Simulation summary

MnRh5 (P4/mmm, tetragonal) by r2SCAN + SOC => orbital moment per Mn atom (M ∥ c) 0.019 μ_B, m_orb(Mn) for M ∥ a 0.029 μ_B